First-principles data

With r2SCAN+rVV10, we obtain for Bi3In3S8(01-12) surface (R-3m, #166) (top layer a half layer of Bi2S2, then S) a tensile surface stress averaged over directions of 0.9 N/m.

Calculations on GeTe6V(20-1) surface (C2/m, #12) (top layer Te, then Te and Te) with r2SCAN+rVV10 yield a tensile surface stress averaged over directions of 0.1 N/m.

Calculations on AgCa2Si3(010) surface (Fmmm, #69) (top layer a half layer of Ca, then AgSi3) with r2SCAN meta-GGA yield a tensile surface stress averaged over directions of -0.7 N/m.

With r2SCAN+rVV10, we obtain for Te(02-21) surface (R-3, #148) (top layer Te, then Te) a tensile surface stress averaged over directions of 0.1 N/m.

With r2SCAN meta-GGA, we obtain for monoclinic CsHO4S(001) surface (top layer H, then O) a tensile surface stress averaged over directions of 0.3 N/m.

Calculations on BaIr2Si9(010) surface (C2/c, #15) (top layer a half layer of Si, then Ba) with r2SCAN meta-GGA yield a tensile surface stress averaged over directions of 1.6 N/m.

Calculations on CoGeMn2(010) surface (Imm2, #44) (top layer CoGeMn2, then CoGeMn2) with r2SCAN meta-GGA yield a tensile surface stress averaged over directions of 2.6 N/m.

With r2SCAN+rVV10, we obtain for Sn5Te6(01-12) surface (R-3m, #166) (top layer Sn, then Te, Te, Te, Sn, Sn and Sn) a tensile surface stress averaged over directions of 0.4 N/m.

Calculations on PSe(100) surface (P21/c, #14) (top layer Se, then PSe) with r2SCAN+rVV10 yield a tensile surface stress averaged over directions of 0.1 N/m.

Calculations on P2SSe3Y6(001) surface (C2/m, #12) (top layer a half layer of S, then Y) with r2SCAN meta-GGA yield a tensile surface stress averaged over directions of 0.7 N/m.

With r2SCAN meta-GGA, we obtain for Ag2Eu3(110) surface (P4/mbm, #127) (top layer a half layer of Eu, then Eu) a tensile surface stress averaged over directions of 0.4 N/m.

With r2SCAN+rVV10, we obtain for inverse perovskite InLa3N(110) surface (top layer a half layer of La, then LaInN) a tensile surface stress averaged over directions of 1.3 N/m.

With r2SCAN meta-GGA, we obtain for B1 AsSc(110) surface (top layer AsSc, then AsSc) a tensile surface stress averaged over directions of 1.2 N/m.

With r2SCAN+rVV10, we obtain for the (100) surface of orthorhombic Sb2Se3 (Pnma) (ending in Se over Sb) a tensile surface stress averaged over directions of 0.2 N/m.

Calculations on MgO4Ru(010) surface (P2/c, #13) (top layer 4 O, then 2 Ru) with r2SCAN meta-GGA yield a tensile surface stress averaged over directions of -0.6 N/m.

With r2SCAN+rVV10, we obtain for Bi2In2Sn(113) surface (C2/m, #12) (top layer SnBi, then In) a tensile surface stress averaged over directions of 0.6 N/m.